Simulation summary

HSE06 predicts that Cu2CdSiS2Se2 in C2, #5 has a V/N of 21.0 Å^3/atom.
PET-OMAD-S (machine-learned potential) predicts that CaScAgTe3 in Cmcm, #63 has a V/N of 26.6 Å^3/atom.
r2SCAN predicts that La2HfRh4Ge3 in P-4m2, #115 has a V/N of 19.2 Å^3/atom.
SCAN+rVV10 gives Ca2TaO4 in I4/mmm, #139 a V/N of 13.4 Å^3/atom.
SevenNet-0 (machine-learned potential) gives VCu2Ge in I4/mmm, #139 (uniaxial [110] strain of +2%) a V/N of 13.3 Å^3/atom.
r2SCAN+rVV10 predicts that WNb3S7Te in Pm, #6 (ε_biax = +1.2% in the (001) plane) has a V/N of 20.7 Å^3/atom.
rev-vdW-DF2 gives In4S2Se3Te in Pm, #6 (at 1.5 gigapascals) a V/N of 25.6 Å^3/atom.
r2SCAN gives YLuMg2P2O2 in P2/m, #10 a V/N of 17.3 Å^3/atom.
PBEsol gives Cu2CdPbS3Te in Cm a V/N of 23.5 Å^3/atom.
PBEsol gives Ga2InP2As in Pmm2, #25 a V/N of 22.6 Å^3/atom.
HSE06 predicts that Ca3MgZn2N2As2 in Pm has a V/N of 18.6 Å^3/atom.
PBEsol predicts that Nb2Mo2CN2 in Imm2, #44 has a V/N of 11.3 Å^3/atom.
BEEF-vdW gives Cs3BiO4 in Imm2, #44 a V/N of 30.1 Å^3/atom.
PBEsol predicts that La6LuGaO in F-43m has a V/N of 28.3 Å^3/atom.
PET-OMat-S (machine-learned potential) gives Fe4CoNi2 in Fmm2 a V/N of 11.3 Å^3/atom.
HSE06 gives VWB4 in Pmmm, #47 (uniaxial [100] strain of +2%) a V/N of 8.3 Å^3/atom.